With r2SCAN ΔSCF, we obtain for an In atom (neighbours O at 2.06, 2.10, 2.18, 2.50 and 2.52 Å; H at 1.79 Å; nearest metal Zn at 3.16 Å; 1.79 Å from the defect) at interstitial H (charge -1; as H on metal; nearest metals In at 1.8 Å, In at 1.9 Å, Zn at 2.6 Å, Ga at 2.8 Å and In at 3.4 Å) in a-InGaZnO4 at a low density of 5.24 g/cm³ (remark: not checked against measurements; a learned potential made the glass; usually not the lowest form at this charge; includes a lasting rearrangement of the glass; without the cell's charged background, about 0.2 eV higher per unit of positive charge) an In 3d binding energy relative to the average for indium in the defect-free film of 0.05 eV.